DFT results

PET-OMAD-S (machine-learned potential) predicts that a Cd dopant on an Ag site in Zr3Ag (Pm-3n, #223) (1 in 8) has an energy of substitution of -0.28 eV.